Computed values

Calculations on monoclinic potassium hexafluoroyttrate with DFT-PBE yield a volume of 20 Å³/atom.

With DFT-r2SCAN, we obtain for FeCoP$_{2}$ (iron cobalt phosphide) (space group Pmc2$_{1}$) a density of 6.57 g/cm³, an energy above competing phases of 5 meV/atom, a cohesive energy of 4.52 eV/atom and a states at Fermi level of 0.26 per eV per atom.